DFT results

Rb3NaS2 (space group Ibam)
functional: r²SCAN+rVV10
d$_{NN}$(Na–S): 2.84 angstrom
d$_{NN}$(Rb–S): 3.22 angstrom